ethanethiol adsorbed on clean Au(111) (coverage 0.86 per nm², intact) was studied in rev-vdW-DF2 (remark: the real surface's reconstruction is left out), where its closest bonding distance of adsorbate S to surface Au equals 2.58 Å.
Ni3Sn4 (C2/m) was studied in RPBE (remark: not checked against measurements), where its spin-summed Fermi surface area equals 21.1 Å⁻², its average Fermi velocity equals 6.37 ×10⁵ m/s and its g(E_F), electronic density of states per atom at the Fermi level equals 0.425 states/(eV atom).